Simulation summary

[r²SCAN] Ta5Nb6Au (space group Immm): average net Bader charge per Ta atom = -0.05 e, average net Bader charge per Nb atom = 0.30 e, average net Bader charge per Au atom = -1.56 e
[r²SCAN] LiMgInO3 (space group Imm2): average net Bader charge per Li atom = 0.90 e, average net Bader charge per Mg atom = 1.75 e, average net Bader charge per In atom = 1.90 e, average net Bader charge per O atom = -1.52 e
[r²SCAN+rVV10] C23H24Cl2CoN5O2P (space group P1): average net Bader charge per Cl atom = -0.71 e
[r²SCAN+rVV10] BaSrPt (space group C2/m): average net Bader charge per Ba atom = 0.96 e, average net Bader charge per Sr atom = 0.89 e, average net Bader charge per Pt atom = -1.85 e
[r²SCAN] ZnMn3Cr8S16 (space group R3m): average net Bader charge per Zn atom = 0.98 e, average net Bader charge per Mn atom = 1.24 e, average net Bader charge per Cr atom = 1.43 e, average net Bader charge per S atom = -1.01 e
[r²SCAN] Ba3IrIn3 (space group C2/m): average net Bader charge per Ba atom = 1.13 e, average net Bader charge per Ir atom = -1.50 e, average net Bader charge per In atom = -0.63 e
[r²SCAN+rVV10] Nb5Te8 (space group C2/m): average net Bader charge per Nb atom = 1.12 e, average net Bader charge per Te atom = -0.70 e
[r²SCAN] Ti2CuSn (space group P4/mmm): average net Bader charge per Ti atom = 0.99 e, average net Bader charge per Cu atom = -0.94 e, average net Bader charge per Sn atom = -1.03 e
[r²SCAN] Sm8CoGa3 (space group P63mc): average net Bader charge per Sm atom = 1.02 e, average net Bader charge per Co atom = -2.21 e, average net Bader charge per Ga atom = -1.98 e
[r²SCAN] Ti8AgZn3 (space group P4/mmm): average net Bader charge per Ag atom = -1.06 e, average net Bader charge per Zn atom = -1.13 e
[r²SCAN] SrBON (space group P21/c): average net Bader charge per Sr atom = 1.59 e, average net Bader charge per B atom = 2.28 e, average net Bader charge per O atom = -1.61 e, average net Bader charge per N atom = -2.26 e
[r²SCAN] Sr2Ca2Au (space group C2/m): average net Bader charge per Sr atom = 0.94 e, average net Bader charge per Ca atom = 0.31 e, average net Bader charge per Au atom = -2.50 e
[r²SCAN] Ru3IrGa4 (space group Pmmm): average net Bader charge per Ru atom = -0.56 e, average net Bader charge per Ir atom = -0.96 e, average net Bader charge per Ga atom = 0.66 e
[r²SCAN+rVV10] TeSeBr (space group Cmcm): average net Bader charge per Te atom = 0.78 e, average net Bader charge per Se atom = -0.35 e, average net Bader charge per Br atom = -0.43 e
[r²SCAN] SrIn4 (space group C2/m): average net Bader charge per Sr atom = 1.37 e, average net Bader charge per In atom = -0.34 e
[r²SCAN] Ba2MnIr3O12 (space group R-3m): average net Bader charge per Ba atom = 1.69 e, average net Bader charge per Mn atom = 2.02 e, average net Bader charge per Ir atom = 2.16 e, average net Bader charge per O atom = -0.99 e
[r²SCAN] cesium dodecachlorododecaborate (space group R-3): average net Bader charge per Cs atom = 0.91 e, average net Bader charge per B atom = 0.57 e, average net Bader charge per Cl atom = -0.72 e
[r²SCAN] La2ScInO6 (space group P21/c): average net Bader charge per La atom = 2.14 e, average net Bader charge per Sc atom = 2.08 e, average net Bader charge per In atom = 1.93 e, average net Bader charge per O atom = -1.38 e
[r²SCAN] LaCrAl5 (space group P4/mmm): average net Bader charge per La atom = 1.00 e, average net Bader charge per Cr atom = -0.75 e, average net Bader charge per Al atom = -0.05 e
[r²SCAN] Ba2Pt4GaGe3 (space group P-4m2): average net Bader charge per Ba atom = 1.30 e, average net Bader charge per Pt atom = -1.00 e, average net Bader charge per Ga atom = 0.53 e, average net Bader charge per Ge atom = 0.29 e
[r²SCAN] Sr2Au4InSn3 (space group P-4m2): average net Bader charge per Sr atom = 1.45 e, average net Bader charge per Au atom = -1.04 e, average net Bader charge per In atom = 0.40 e, average net Bader charge per Sn atom = 0.29 e
[r²SCAN] BaAl2 (space group P6/mmm): average net Bader charge per Ba atom = 1.23 e, average net Bader charge per Al atom = -0.61 e
[r²SCAN] NiPdCu2 (space group P4/mmm): average net Bader charge per Ni atom = 0.12 e, average net Bader charge per Pd atom = -0.40 e, average net Bader charge per Cu atom = 0.14 e
[r²SCAN+rVV10] LaYAs (space group I4/mmm): average net Bader charge per La atom = 0.43 e, average net Bader charge per Y atom = 1.56 e, average net Bader charge per As atom = -1.99 e